With SevenNet-l3i5 (machine-learned potential), we obtain for rhombohedral ordered ScIn0.5Ga0.5Se3 (R3, #146) a volume of 25.1 Å³ per atom.